DFT results

Calculations on CaCuAl2 (space group Cmcm) with r2SCAN yield a resistivity times mean free path along worst axis of 18.9 ×10⁻¹⁶ Ω m².

With r2SCAN, we obtain for Zr$_{3}$NiIrCuAl$_{3}$ (space group P-6) a resistivity times mean free path along worst axis of 228 ×10⁻¹⁶ Ω m².

With r2SCAN, we obtain for La2GaAl (space group Amm2) a resistivity times mean free path along worst axis of 40.5 ×10⁻¹⁶ Ω m² and a spin polarisation of current of 15 %.

With r2SCAN, we obtain for LaCuAl$_{2}$ (space group Cmcm) a resistivity times mean free path along worst axis of 32.1 ×10⁻¹⁶ Ω m².